First-principles data

| Crystal | Case | Method | Remark | Result |
|---|---|---|---|---|
| the reaction SiI* → I* + Si* on Si-terminated NbSi2(10-12) | - | harmonic transition-state theory on optB88-vdW//rev-vdW-DF2 | the same calculation in rev-vdW-DF2 missed its lab check on barriers; a pose with a barely broken bond is lower; the saddle is mainly another motion than the bond's breaking | log10 of the forward rate constant in s⁻¹ (200 °C) 7.6; log10 of the forward rate constant in s⁻¹ (300 °C) 8.5; log10 of the forward rate constant in s⁻¹ (400 °C) 9.0 |
| a bilayer of α-In2Se3-type In2S3 (fourfold side up) on α-In2Se3-type In2S3 (fourfold side down) in AbBcA AcBbA stacking | sites lettered from the bottom, anions in capitals | r²SCAN+rVV10 | not checked against measurements; a layer's own planes slip at some shifts, so it may keep its form only by symmetry | energy relative to AbBcA BaCcB stacking 94.13 meV per unit cell; interlayer spacing between the facing atomic planes 3.785 Å |
| a-InGaZnO$_{4}$ obtained at a quenching rate of 3 K ps⁻¹ | 21 non-hydroxyl O atoms (those within 4 Å of the defect) at an O vacancy holding two H (charge +2; as one H on metal and a hydroxyl; the missing O was bonded to 1 In, 1 Ga and 1 Zn; nearest metals In at 2.0 Å, Ga at 2.0 Å, Zn at 2.5 Å, Zn at 2.9 Å and Ga at 2.9 Å) | DFT-r2SCAN | not checked against measurements; a learned potential made the glass; without the cell's charged background, about 0.2 eV higher per unit of positive charge | mean initial-state O 1s binding-energy shift (relative to the same atoms without the defect) 0.14 eV |
| the gas-phase ion-pair formation e⁻ + TiCl(NMe2)2 → Ti(NMe2)2⁺ + Cl⁻ + e⁻ | - | r²SCAN-D4//ωB97X-D3(BJ) | not checked against measurements | thermochemical threshold energy at 0 K 7.33 eV |
| substrate-free Hf$_{0.5}$Zr$_{0.5}$O$_{2}$ film 12 cation layers thick, cut parallel to the (001) plane of the tetragonal P42/nmc crystal | clean slab, Hf and Zr on alternating planes, indexed to a 3.6 × 3.6 × 5.2 Å bulk cell | r²SCAN+rVV10 | not checked against measurements | mean bond length in cation layer 1 (counted from the surface, mean of both faces) 2.050 Å; mean bond length in cation layer 2 (counted from the surface, mean of both faces) 2.113 Å; mean bond length in cation layer 3 (counted from the surface, mean of both faces) 2.137 Å; mean bond length in cation layer 4 (counted from the surface, mean of both faces) 2.145 Å; mean bond length in cation layer 5 (counted from the surface, mean of both faces) 2.148 Å; mean bond length in cation layer 6 (counted from the surface, mean of both faces) 2.149 Å |
| gaseous SOI2⁻ | doublet, anion of: diiodooxosulfur | ωB97X-D3(BJ) | - | S-O distance 1.465 Å; S-I distance (center to ligand) 2.743 Å; I-S-I angle 157 degrees; I-S-O angle 102 degrees |
| a-In-Ga-O (cation ratio In:Ga = 1:5) | 13 O atoms (those within 4 Å of the defect) at interstitial H (charge -1; as H on metal; nearest metals Ga at 1.6 Å, Ga at 2.6 Å, Ga at 3.1 Å, Ga at 3.2 Å and Ga at 3.3 Å) | DFT-r2SCAN | not checked against measurements; a learned potential made the glass; usually not the lowest form at this charge; without the cell's charged background, about 0.2 eV higher per unit of positive charge | mean initial-state O 1s binding-energy shift (relative to the same atoms without the defect) -0.24 eV |
| monoclinic hafnium oxide | Cu dopant on a Hf site, charge -2, spin 1/2, about C1 symmetry, nucleus: Cu with 4 O at 1.91 to 2.11 Å, part of the defect and with the most spin | PBEsol on HSE06 geometries | transition-metal guests' couplings missed their lab check; the orbital term is left out, and may be large | axial ⁶³Cu hyperfine coupling b (A∥ = a + 2b) -228 MHz |